Computed values

compound  space group  system  theory  remark  formation energy [eV]
Sc$_3$AlO  Pm$\bar{3}$m  neutral antisite Al on the Sc sublattice, relative to the pure elements, supercell of 40 atoms  HSE06  doubtful: it includes the strain energy of another functional's geometry  1.7